A Cl atom (in Cl3HTa; bonded to Ta; Cl-Ta 2.35 Å; one of 2 alike) of the adsorbed product of the step O-TaCl4* + SiH4 → O-TaHCl3* + SiH3Cl (earlier: TaCl5 binds at O-H and loses Cl as HCl) on α-cristobalite SiO2(101) surface with 4.9 single silanol groups per nm² (adsorption density 0.61 nm⁻²) was studied in r²SCAN ΔSCF on r²SCAN+rVV10 geometries (remark: its lab check passed, but had no case like this; the product may have lower forms), where its EB(Cl 2p3/2) (adsorbate-free surface E_vac = 0, calibrated to one experimental line) equals 204.90 eV. Within PBEsol ΔSCF on r²SCAN+rVV10 geometries, a Cl atom (in Cl4Nb; bonded to Nb; one of 2 alike) of reacted NbCl5 (split into Cl4Nb (on Al and O) and Cl (on Al)) on bare α-Al2O3(0001) (coverage 0.73 per nm²) (remark: its lab check passed, but had no case like this; other products may be lower) is found to have an EB(Cl 2p3/2) (adsorbate-free surface E_vac = 0, calibrated to one experimental line) of 203.61 eV. A Cl atom (in ClF; bonded to F, and to Ru of the surface) of reacted ClF3 (split into ClF2 (on Ru) and F (on Ru)) on Ru(0001), with a full layer of H in fcc hollows (coverage 0.99 per nm²) was studied in RPBE ΔSCF on r²SCAN+rVV10 geometries (remark: its lab check passed, but had no case like this; other products may be lower), where its Cl 2p3/2 binding energy (referenced to the Fermi level, calibrated to one measured line) equals 199.23 eV.